Simulation summary

crystal & case & method & remark & mean bond length of O bound to 2 cations (at the face with the lower vacuum level) [Å] & mean Bader charge of O bound to 2 cations (at the face with the lower vacuum level) [e] \\
\hline
unsupported 5-cation-layer Hf0.5Zr0.5O2 (101) slab cleaved from the tetragonal P42/nmc phase & indexed on a 3.6 × 3.6 × 5.2 Å cell, Hf and Zr in alternate planes, with 3 HCl taken up on each face per 45 Å² cell & r²SCAN+rVV10 & not checked against measurements; it may have no barrier to the lower form; sensitive to the arrangement of H; only metastable & 2.00 & -1.31 \\